Formula; Symmetry; Case; Theory; Remark; Result
CoSi(100) surface reaction SiH3N(C(CH3)(NCH(CH3)2))(CH(CH3)2) → iPr-amd + SiH3 (Co/Si termination, all species adsorbed); -; iPr-amd: N,N'-diisopropylacetamidinate; r²SCAN+rVV10//rev-vdW-DF2; "the same calculation in rev-vdW-DF2 missed its lab check; a lower path, on which other bonds change too, may exist; it probably has a faster way to split; the slab's lower magnetic state isn't used"; "activation barrier from the adsorbed reactant 1.77 eV; energy of the transition state relative to the gas-phase reactant -1.09 eV"
gaseous MoO2(acac)2⁺; -; doublet, cation of: bis(acetylacetonato)dioxomolybdenum; ωB97X-D3(BJ); -; zero-point energy 6.334 eV
Mo_6 cluster adsorbed on Ag(111); -; lowest-energy structure found, unreacted with the surface; DFT-PBEsol; "the same calculation in r2SCAN+rVV10 missed its lab check; rests on an intact structure that is metastable against reacting with the surface"; "binding energy per atom against isolated adatoms (positive if bound) 2.60 eV; energy to detach one atom as an isolated adatom 3.30 eV; energy per atom relative to the bulk metal 2.28 eV; binding energy per atom against free atoms (positive if bound) 4.84 eV; energy to split into adsorbed clusters of 4 and 2 atoms 2.38 eV; energy to split into adsorbed clusters of 3 and 3 atoms 2.47 eV"
hydroxylated (-111)-oriented monoclinic ZrO2 surface with 2.3 × 10¹⁴ terminal OH, 2.3 × 10¹⁴ bridging OH and 2.3 × 10¹⁴ H2O per cm²; -; band of the O-H stretch of hydrogen-bonded OH2 bonded to Zr (3 modes per cell), lateral cell size 1.3 nm²; rev-vdW-DF2; -; mean length of the stretching bonds 1.022 Å
bare Cu(111); -; "tetrakis(dimethylamido)hafnium adsorbed on a full inhibitor layer of butyl(dimethylamino)dimethylsilane (bound by SiMe2(nBu)(NMe2) → SiC8H20N* + ½ H2; 1.3 per nm²), less one molecule per cell,, 1.48 nm² cell, gas at 10 Pa"; transition-state theory on rev-vdW-DF2//r²SCAN+rVV10; "not checked against measurements; with estimated vibrations"; log10 of the equilibrium fractional coverage by the intact molecule, ignoring reactions (250 °C) -9.0
HfO2 with the monoclinic P21/c structure, Al acceptors on 6.25% of the cation sublattice, O-site vacancies (1.56%) providing charge compensation; -; epitaxially strained to the (111) plane of the polar phase at -2% biaxial strain, in its own lowest-energy orientation, single Hf30Al2O63 SQS; DFT-PBEsol; "not checked against measurements; the monoclinic phase is strongly distorted"; "mean static permittivity (at fixed strain) 20.8; static permittivity normal to the film (at fixed strain, with its long axis at about 55° to the film's normal, its twofold axis at about 55° to the film's normal and the normal within its acute angle) 19.6; mean optical permittivity 4.84; lowest principal static permittivity (at fixed strain) 15.1; middle principal static permittivity (at fixed strain) 20.5; highest principal static permittivity (at fixed strain) 26.8"
isolated Ga atom on a suspended pristine 1H-WS2 monolayer; -; relaxed adsorption geometry; r²SCAN+rVV10; this method missed its lab check; distance from the sheet's mid-plane 3.45 Å
gaseous Mo(NtBu)(NH2)⁺; -; triplet, cation of: amido(tert-butylimido)molybdenum; ωB97X-D3(BJ); -; zero-point energy 4.144 eV
amorphous SiO2 with 4.1 OH/nm²; -; tetrakis(ethylmethylamido)hafnium adsorbed, lateral cell area: 1.45 nm²; r²SCAN+rVV10; "one patch of a glass that a learned potential made; the slab has a lower form"; "shortest distance from the molecule's N to the surface's H 1.65 Å; elongation of the molecule's most stretched Hf-N bond on adsorption 3 %; net Bader charge of the adsorbed molecule 0.18 e"
amorphous oxide with a metal composition of In:Ga:Zn = 1:4:1; -; "O atom (of a hydroxyl; neighbours Ga at 1.90 Å (which has 5 O), Ga at 2.00 Å (6 O); H at 0.963 Å; 0.96 Å from the defect) at interstitial H (charge -1; as a hydroxyl; nearest metals Ga at 2.4 Å, Ga at 2.4 Å, Ga at 2.5 Å, In at 2.7 Å and In at 2.9 Å)"; r²SCAN ΔSCF; "a learned potential made the glass; metals trap two of the electrons, and in HSE06 such forms are almost never as stable as charge +1; includes a lasting rearrangement of the glass; without the cell's charged background, about 0.2 eV higher per unit of positive charge"; core-level O 1s binding-energy shift (relative to its element's mean in the defect-free film) 1.13 eV
H segregated to the coincidence interface between Cu(111) and C-terminated 3C-SiC(-1-1-1); -; solute coverage 1 atom per 0.72 nm², 13:9 coincidence cell, 13.9° rotation, SiC strained -1.4% and -1.4%; DFT-PBEsol; "the same calculation in r2SCAN missed its lab check; an idealized interface, with no sites tried inside the SiC"; Rice-Wang change in the work of separation per solute atom (negative if embrittling) (solute on the Cu fracture surface) -0.47 eV
amorphous oxide with a metal composition of In:Ga:Zn = 10:1:1; -; "In atom (neighbours O at 2.01, 2.04 and 2.07 Å; H at 1.77 Å; nearest metal Ga at 3.32 Å; 1.77 Å from the defect) at an O vacancy holding two H (charge +2; as one H on metal and a hydroxyl; the missing O was bonded to 3 In; nearest metals In at 1.8 Å, In at 2.3 Å, In at 2.3 Å, In at 3.2 Å and In at 3.6 Å)"; r²SCAN ΔSCF; "not checked against measurements; a learned potential made the glass; without the cell's charged background, about 0.2 eV higher per unit of positive charge"; core-level In 3d binding-energy shift (relative to its element's mean in the defect-free film) 0.64 eV
α-Si3N4; P31c; C on N's site, on the 2a site with 3 Si neighbours at a mean 1.73 Å; DD-RSH-CAM; this method missed its lab check; "highest stable charge 1 e; lowest stable charge -1 e"
gas-phase negative ion formation via e⁻ + WCl2 → WCl⁻ + Cl; -; -; r²SCAN-D4//ωB97X-D3(BJ); "not checked against measurements; a ground state's spin is unsure"; thermochemical threshold energy at 0 K 3.27 eV
monoclinic HfO2; -; substitutional Bi impurity at the Hf site (BiHf), q = -1; DFT (r2SCAN); -; "Bader charge of Hf (one atom 3.6 Å from the defect's centre) 2.64 e; Bader charge of O (one atom 3.6 Å from the defect's centre) -1.29 e; Bader charge of Hf (one atom 3.9 Å from the defect's centre) 2.63 e; Bader charge of O (one atom 4.3 Å from the defect's centre) -1.29 e; Bader charge of O (one atom 4.5 Å from the defect's centre) -1.35 e"
the aqueous conversion of [Hf(HO2)(OH)(H2O)5]²⁺ (distorted dodecahedral, singlet, ligand bound by 1 O and 1 OH, protonated at coordinated O) to [Hf(HO2)(OH)(H2O)4]²⁺ (pentagonal bipyramidal, singlet, ligand bound by 1 O and 1 OH, protonated at coordinated O); -; "balanced by liquid water; ligand, in any protonation state: peroxide"; r²SCAN-D4/SMD//B3LYP-D4 with no outer waters; not checked against measurements; standard Gibbs energy change at 25 °C 4.1 kJ/mol
near-interface Ge dangling bond with three Ge–Si back bonds in the SiO2/unstrained Si0.75Ge0.25(001) system; -; 0.5 Å into the Si0.75Ge0.25 from interface 2, total charge +1, reaction: Ge-H + H in a bond of the channel → bare Ge + H2; DFT (r2SCAN); "one path at one site in one model; the reactants have a lower arrangement; the same calculation in HSE06 missed its lab check"; "forward barrier 0.88 eV; reaction energy (final less initial state) 0.05 eV"
clean NiAl(110) slab; -; C atom (bonded to 3 H and S) of intact adsorbed MeSH, surface coverage 1.08 nm⁻²; r²SCAN ΔSCF on r²SCAN+rVV10 geometries; its lab check passed, but had no case like this; core-level C 1s binding energy (from the Fermi level, calibrated to one measured line) 285.27 eV
InGaZnO4; P2/m; In vacancy (VIn), Ga and Zn ordered in rows, charge -1, spin 1, on the In site with 6 O at a mean 2.19 Å, about C2h symmetry, nucleus: In with 6 O at 2.12 to 2.28 Å, 3.98 Å from the atom with the most spin, mean of 2 alike; PBEsol on HSE06 geometries; this charge is never the stable one; "quadrupole coupling eQVzz/h of ¹¹⁵In -133 MHz; net spin on the atom (in its Voronoi cell) -0.001 electrons"
Mo(110) with one threefold-site O atom per two top-layer Mo atoms (2×1 periodicity); -; Hf atom (bonded to 3 N and 5 C, and to 2 O of the surface) of intact adsorbed HfCp(NMe2)3, surface coverage 0.89 nm⁻²; RPBE ΔSCF on r²SCAN+rVV10 geometries; "its lab check passed, but had no case like this; its calibration, in a metal, may not carry over; at best metastable, as a reacted form is lower; less sure for a transition metal in a compound"; core-level Hf 4f7/2 binding energy (from the Fermi level, calibrated to one measured line) 16.21 eV
surface decomposition of SiHI* to SiI* + H* on the Si termination of TaSi2(10-12); -; -; optB88-vdW//rev-vdW-DF2; not checked against measurements; reaction energy (each species adsorbed separately) -0.29 eV
the reaction CO* → C* + O* on Si-terminated C49-TiSi2(021) (axes a < c < b); -; -; rev-vdW-DF2; -; "C-O distance in the transition state (breaking bond) 1.80 Å; magnitude of the transition state's imaginary frequency (rigid slab) 396 cm-1; net Bader charge on the adsorbate in the transition state -2.78 e; zero-point correction to the forward barrier -0.06 eV"
an isolated pair of neutral Be and Lu atoms; -; lowest electronic state found, spin-unrestricted; scalar-relativistic LDA; unlike r2SCAN's; "net number of unpaired spins (0.3 Å apart) 1; net number of unpaired spins (0.35 Å apart) 1"
bare Al(111) following hydrogen adsorption, 3.6 × 10¹⁴ cm⁻² H added; -; lateral cell area of 0.83 nm²; r²SCAN+rVV10; -; "mean Bader charge (added H bonded to 3 Al, in an fcc hollow) -0.98 e; mean H-Al bond length (added H bonded to 3 Al, in an fcc hollow) 1.912 Å"